With rev-vdW-DF2, we obtain for NH2* on PhEt-covered Ru(0001) (1.3 PhEt nm⁻²) (1.59 nm² cell, PhEt: ethylbenzene) a minimum adsorbate–surface N–Ru distance of 2.11 Å and an intramolecular N–H bond length of the adsorbed species of 1.02 Å. Calculations on an O atom (neighbours Ga at 1.87 Å (which has 4 O), In at 2.09 Å (6 O), Zn at 2.12 Å (4 O), In at 2.29 Å (6 O); 3.66 Å from the defect) at interstitial H (charge -1; as H on metal; nearest metals Ga at 1.6 Å, Zn at 2.1 Å, Ga at 2.6 Å, Zn at 2.7 Å and Ga at 3.1 Å) in amorphous mixed oxide of indium, gallium and zinc in the atomic proportions 1:1:2 with DFT-r2SCAN (remark: not checked against measurements; a learned potential made the glass; usually not the lowest form at this charge; without the cell's charged background, about 0.2 eV higher per unit of positive charge; with the core hole its sign may differ) yield an O 1s BE shift (initial state only) vs. mean O BE of the defect-free film of -0.01 eV and a defect-induced initial-state shift in the O 1s binding energy of the same atom of 0.50 eV.